Calculated properties

Rb2Zn3AcF12 (No. 166)
functional: r²SCAN
mean Bader charge (Rb): 0.93 e
mean Bader charge (Zn): 1.60 e
mean Bader charge (Ac): 2.50 e
mean Bader charge (F): -0.76 e

Y6Sn2SbTe3 (No. 12)
functional: r2SCAN+rVV10
mean Bader charge (Y): 1.70 e
mean Bader charge (Sn): -2.00 e
mean Bader charge (Sb): -1.83 e
mean Bader charge (Te): -1.45 e

PrAsTe (No. 62)
functional: r2SCAN+rVV10
mean Bader charge (Pr): 1.68 e
mean Bader charge (As): -0.61 e
mean Bader charge (Te): -1.07 e

CrV4Se8 (No. 216)
functional: r²SCAN
mean Bader charge (Cr): 1.14 e
mean Bader charge (V): 1.39 e
mean Bader charge (Se): -0.84 e

Mn3RuS6 (No. 148)
functional: r²SCAN
mean Bader charge (Mn): 1.32 e
mean Bader charge (Ru): 0.73 e
mean Bader charge (S): -0.78 e

SrMn2AsP (I4mm)
functional: r²SCAN
mean Bader charge (Sr): 1.49 e
mean Bader charge (Mn): 0.77 e
mean Bader charge (As): -1.46 e
mean Bader charge (P): -1.56 e

PdAg2Zn4 (No. 10)
functional: r²SCAN
mean Bader charge (Pd): -0.47 e
mean Bader charge (Ag): -0.15 e
mean Bader charge (Zn): 0.19 e

AgBi2GeTe4 (P2/m)
functional: r2SCAN+rVV10
mean Bader charge (Ag): 0.19 e
mean Bader charge (Bi): 0.64 e
mean Bader charge (Ge): 0.34 e
mean Bader charge (Te): -0.45 e

FeCo5Zn2B2 (No. 127)
functional: r²SCAN
mean Bader charge (Fe): 0.24 e
mean Bader charge (Co): -0.09 e
mean Bader charge (Zn): 0.49 e
mean Bader charge (B): -0.38 e

HfAlSi (Cmcm)
functional: r²SCAN
mean Bader charge (Hf): 1.35 e
mean Bader charge (Al): 1.21 e
mean Bader charge (Si): -2.56 e

Ca3MgAg4 (P4/mmm)
functional: r²SCAN
mean Bader charge (Ca): 1.34 e
mean Bader charge (Mg): 1.42 e
mean Bader charge (Ag): -1.36 e

Mg2Au4ZnSn (No. 166)
functional: r²SCAN
mean Bader charge (Mg): 1.64 e
mean Bader charge (Au): -1.06 e
mean Bader charge (Zn): 0.57 e
mean Bader charge (Sn): 0.40 e

ZrGa2 (I41/amd)
functional: r²SCAN
mean Bader charge (Zr): 1.25 e
mean Bader charge (Ga): -0.62 e

CeTe4Br6 (No. 12)
functional: r2SCAN+rVV10
mean Bader charge (Ce): 2.04 e
mean Bader charge (Te): 0.33 e
mean Bader charge (Br): -0.56 e

Ba2PbF8 (Cm)
functional: r²SCAN
mean Bader charge (Ba): 1.74 e
mean Bader charge (Pb): 2.51 e
mean Bader charge (F): -0.75 e

C21H17ClFN3O2 (No. 1)
functional: r2SCAN+rVV10
mean Bader charge (C): 0.23 e
mean Bader charge (H): 0.08 e
mean Bader charge (O): -1.22 e
mean Bader charge (N): -0.95 e
mean Bader charge (Cl): -0.25 e
mean Bader charge (F): -0.69 e

KPbAs (No. 186)
functional: r2SCAN+rVV10
mean Bader charge (K): 0.75 e
mean Bader charge (Pb): 0.19 e
mean Bader charge (As): -0.94 e

Ge5As2Te8 (P-3m1)
functional: r2SCAN+rVV10
mean Bader charge (Ge): 0.42 e
mean Bader charge (As): 0.19 e
mean Bader charge (Te): -0.31 e

Ni3PdGa3Al (No. 146)
functional: r²SCAN
mean Bader charge (Ni): -0.63 e
mean Bader charge (Pd): -0.94 e
mean Bader charge (Ga): 0.34 e
mean Bader charge (Al): 1.80 e

Mn5Al (No. 12)
functional: r²SCAN
mean Bader charge (Mn): -0.07 e
mean Bader charge (Al): 0.36 e

VWMo6 (P4/mmm)
functional: r²SCAN
mean Bader charge (V): 0.75 e
mean Bader charge (W): -0.19 e
mean Bader charge (Mo): -0.09 e

Ti2Ni3Sn2 (No. 160)
functional: r²SCAN
mean Bader charge (Ti): 1.38 e
mean Bader charge (Ni): -0.81 e
mean Bader charge (Sn): -0.17 e

CrNb3Se6 (P1)
functional: r²SCAN
mean Bader charge (Cr): 1.20 e
mean Bader charge (Nb): 1.40 e
mean Bader charge (Se): -0.90 e

Zr2CoAl3 (No. 194)
functional: r²SCAN
mean Bader charge (Zr): 1.12 e
mean Bader charge (Co): -2.04 e
mean Bader charge (Al): -0.07 e

KFe2(HSeO3)(SeO3)3 (P2)
functional: r2SCAN+U
mean Bader charge (K): 0.89 e
mean Bader charge (Fe): 2.00 e
mean Bader charge (H): 0.66 e
mean Bader charge (Se): 2.08 e
mean Bader charge (O): -1.16 e

ScTaAl4 (No. 216)
functional: r²SCAN
mean Bader charge (Sc): 1.43 e
mean Bader charge (Ta): -0.13 e
mean Bader charge (Al): -0.32 e

KLi2TiCl6 (No. 2)
functional: r2SCAN+U+rVV10
mean Bader charge (K): 0.88 e
mean Bader charge (Li): 0.91 e
mean Bader charge (Ti): 1.94 e
mean Bader charge (Cl): -0.77 e

Ra2CePtO6 (Fm-3m)
functional: r²SCAN
mean Bader charge (Ra): 1.62 e
mean Bader charge (Ce): 2.26 e
mean Bader charge (Pt): 1.60 e
mean Bader charge (O): -1.18 e

NiRhPt (No. 63)
functional: r²SCAN
mean Bader charge (Ni): 0.36 e
mean Bader charge (Rh): 0.05 e
mean Bader charge (Pt): -0.40 e

Ti4Cr2In5 (No. 10)
functional: r²SCAN
mean Bader charge (Ti): 1.02 e
mean Bader charge (Cr): -0.77 e
mean Bader charge (In): -0.51 e

C18H28Br2O2 (No. 2)
functional: r2SCAN+rVV10
mean Bader charge (C): 0.12 e
mean Bader charge (H): 0.01 e
mean Bader charge (O): -1.16 e
mean Bader charge (Br): -0.06 e

K4NaPa3Se8 (No. 166)
functional: r2SCAN+rVV10
mean Bader charge (K): 0.80 e
mean Bader charge (Na): 0.85 e
mean Bader charge (Pa): 2.04 e
mean Bader charge (Se): -1.27 e